Calculated properties

crystal	space group	functional	remark	energy of mixing from La3CoBi and La3NiBi in the Pm-3m structure [meV/atom]
La9Co2NiBi3	P-3m1, No. 164	N12	doubtful: it includes the strain energy of another functional's geometry	-0.983